Calculated properties

Formula & Symmetry & Functional & Bulk modulus B0 [GPa] \\
\hline
AlGa₅N₂P₄ & P3m1 & PET-MAD-S 1.6 (machine-learned potential) & 101 \\
Fe₂MnNi₄Pd & P4/mmm & LDA & 209 \\